Computed values

When a Zn atom (bonded to 4 O at 1.93 to 2.19 Å) in amorphous In-Ga-Zn-O (In:Ga:Zn = 10:1:1) (quenched sample no. 7, free of defects) is calculated with HSE06 on r2SCAN geometries (remark: such values missed their lab check; a learned potential made the glass), the ⁶⁷Zn NQCC (C_Q) is 26.6 MHz.

When a Zn atom (bonded to 4 O and 1 H; to 4 O without the defect; 1.87 Å from the defect) at an O vacancy holding two H (charge 0; as two H on metals; the missing O was bonded to 2 In and 2 Zn; nearest metals In at 2.2 Å, In at 2.2 Å, Zn at 2.4 Å, Zn at 3.1 Å and Zn at 3.1 Å) in amorphous In-Ga-Zn oxide (In:Ga:Zn = 2:1:3) is calculated with LAK on r2SCAN geometries (remark: such values missed their lab check; a learned potential made the glass; the sign means little, as η is near 1), the ⁶⁷Zn NQCC (C_Q) is 16.1 MHz.

We ran r2SCAN on a Zn atom (bonded to 5 O; 3.29 Å from the defect) at interstitial H (charge -1; as H on metal; nearest metals In at 1.9 Å, In at 2.0 Å, Zn at 2.8 Å, In at 2.9 Å and Zn at 3.1 Å) in amorphous In-Zn-O with In:Zn = 1:2 (remark: such values missed their lab check; a learned potential made the glass; usually not the lowest form at this charge) and found that its ⁶⁷Zn NQCC (C_Q) is -34.2 MHz and its η_Q is 0.42.

When a Zn atom (bonded to 4 O at 1.90 to 2.05 Å) (the lower in coupling of 2 such) in amorphous In-Ga-Zn-O (In:Ga:Zn = 1:1:2) (quenched sample no. 7, free of defects) is calculated with HSE06 on r2SCAN geometries (remark: such values missed their lab check; a learned potential made the glass), the ⁶⁷Zn NQCC (C_Q) is -22.6 MHz.

We ran LAK on r2SCAN geometries on a Zn atom (bonded to 4 O; 3.35 Å from the defect) at interstitial H (charge -1; as a hydroxyl; nearest metals Ga at 2.5 Å, Ga at 2.6 Å, Zn at 2.6 Å, Zn at 2.9 Å and Zn at 3.4 Å) in amorphous Ga-Zn oxide (Ga:Zn = 1:1) (remark: such values missed their lab check; a learned potential made the glass; metals trap two of the electrons; includes a lasting rearrangement of the glass) and found that its ⁶⁷Zn NQCC (C_Q) is -10.1 MHz.

We ran r2SCAN on a Zn atom (bonded to 4 O; 3.32 Å from the defect) at an O vacancy with one H 3.7 Å away (charge -1; as H on metal; the missing O was bonded to 1 Ga and 3 Zn; the metals nearest to the vacant site are Ga at 1.3 Å, Ga at 1.7 Å, Zn at 2.3 Å, Zn at 3.3 Å and Zn at 3.4 Å) in amorphous In-Ga-Zn oxide (In:Ga:Zn = 1:3:6) (remark: such values missed their lab check; a learned potential made the glass; metals trap two of the electrons, and in HSE06 such forms are almost never as stable as charge +1) and found that its ⁶⁷Zn NQCC (C_Q) is 10.7 MHz and its η_Q is 0.45.

We ran HSE06 on r2SCAN geometries on a Zn atom (bonded to 4 O; 3.16 Å from the defect) at interstitial H (charge -1; as H on metal; nearest metals Ga at 1.6 Å, Ga at 2.4 Å, Zn at 3.0 Å, Zn at 3.2 Å and Zn at 3.3 Å) in amorphous Ga-Zn-O with Ga:Zn = 1:2 (remark: such values missed their lab check; a learned potential made the glass; usually not the lowest form at this charge; includes a lasting rearrangement of the glass) and found that its ⁶⁷Zn NQCC (C_Q) is 15.4 MHz.

When a Zn atom (bonded to 5 O; to 4 O without the defect; 2.67 Å from the defect) at interstitial H (charge -1; as a hydroxyl; nearest metals Zn at 2.5 Å, In at 2.5 Å, Zn at 2.6 Å, In at 2.7 Å and Zn at 2.7 Å) in amorphous In-Zn-O with In:Zn = 1:3 is calculated with LAK on r2SCAN geometries (remark: such values missed their lab check; a learned potential made the glass; it may ionize in a larger cell; metals trap two of the electrons, and in HSE06 such forms are almost never as stable as charge +1), the ⁶⁷Zn NQCC (C_Q) is 26.8 MHz.

We ran LAK on r2SCAN geometries on a Zn atom (bonded to 3 O; to 4 O without the defect; 2.43 Å from the defect) at an O vacancy holding one H (charge +1; as H on metal; the missing O was bonded to 5 Zn; nearest metals Zn at 2.1 Å, Zn at 2.1 Å, Zn at 2.4 Å, Zn at 2.4 Å and Zn at 2.8 Å) in amorphous Ga-Zn oxide (Ga:Zn = 1:5) (remark: such values missed their lab check; a learned potential made the glass) and found that its ⁶⁷Zn NQCC (C_Q) is 53.8 MHz.

When a Zn atom (bonded to 4 O at 1.95 to 2.05 Å) in amorphous In-Zn-O with In:Zn = 2:1 (quenched sample no. 5, free of defects) is calculated with r2SCAN (remark: such values missed their lab check; a learned potential made the glass), the ⁶⁷Zn NQCC (C_Q) is 12.8 MHz and the η_Q is 0.84.

When a Zn atom (bonded to 5 O; 3.54 Å from the defect) at an O vacancy holding one H (charge +1; as H on metal; the missing O was bonded to 1 In and 2 Ga; nearest metals Ga at 1.7 Å, In at 2.7 Å, Ga at 2.9 Å, Ga at 3.0 Å and Zn at 3.1 Å) in amorphous In-Ga-Zn-O (In:Ga:Zn = 1:2:1) is calculated with HSE06 on r2SCAN geometries (remark: such values missed their lab check; a learned potential made the glass), the ⁶⁷Zn NQCC (C_Q) is 16.1 MHz.

We ran HSE06 on r2SCAN geometries on a Zn atom (bonded to 4 O; 3.90 Å from the defect) at interstitial H (charge -1; as H on metal; nearest metals Zn at 1.7 Å, Zn at 1.7 Å, Zn at 1.7 Å, Zn at 3.3 Å and Zn at 3.4 Å) in amorphous In-Zn oxide (In:Zn = 1:5) (remark: such values missed their lab check; a learned potential made the glass; usually not the lowest form at this charge) and found that its ⁶⁷Zn NQCC (C_Q) is 14.0 MHz.

When a Zn atom (bonded to 4 O; 3.28 Å from the defect) at an O vacancy with one H 4.1 Å away (charge -1; as H on metal; the missing O was bonded to 2 In and 2 Zn; the metals nearest to the vacant site are Zn at 1.6 Å, In at 1.8 Å, In at 2.5 Å, In at 3.1 Å and Zn at 3.3 Å) in amorphous In-Zn-O with In:Zn = 1:1 is calculated with LAK on r2SCAN geometries (remark: such values missed their lab check; a learned potential made the glass; metals trap two of the electrons, and in HSE06 such forms are almost never as stable as charge +1), the ⁶⁷Zn NQCC (C_Q) is 32.2 MHz.

When a Zn atom (bonded to 4 O at 1.96 to 2.06 Å) in amorphous Ga-Zn-O with Ga:Zn = 2:1 (quenched sample no. 7, free of defects) is calculated with r2SCAN (remark: such values missed their lab check; a learned potential made the glass), the ⁶⁷Zn NQCC (C_Q) is 14.1 MHz and the η_Q is 0.09.

We ran LAK on r2SCAN geometries on a Zn atom (bonded to 4 O; 3.39 Å from the defect) at an O vacancy with one H 3.5 Å away (charge -1; as H on metal; the missing O was bonded to 3 In and 1 Zn; the metals nearest to the vacant site are Zn at 1.5 Å, Zn at 1.7 Å, Zn at 1.8 Å, Zn at 2.4 Å and Zn at 3.2 Å) in InGaZnO₄ in the amorphous phase (remark: such values missed their lab check; a learned potential made the glass; metals trap two of the electrons, and in HSE06 such forms are almost never as stable as charge +1; includes a lasting rearrangement of the glass) and found that its ⁶⁷Zn NQCC (C_Q) is -19.6 MHz.

When a Zn atom (bonded to 4 O; 3.17 Å from the defect) at interstitial H (charge -1; as H on metal; nearest metals In at 1.9 Å, In at 2.1 Å, Zn at 2.7 Å, Zn at 2.9 Å and In at 3.1 Å) in amorphous In-Ga-Zn-O (In:Ga:Zn = 5:1:6) is calculated with r2SCAN (remark: such values missed their lab check; a learned potential made the glass; usually not the lowest form at this charge), the ⁶⁷Zn NQCC (C_Q) is 19.1 MHz and the η_Q is 0.67.